{"formula": "CoO", "sg": "Pm-3n, cubic", "xc": "r²SCAN+U", "net magnetization [Bohr magnetons per atom]": 0.0}
{"formula": "BaAl(BO3)F2", "sg": "P63/m", "xc": "DFT-r2SCAN", "net magnetization [Bohr magnetons per atom]": 0.0}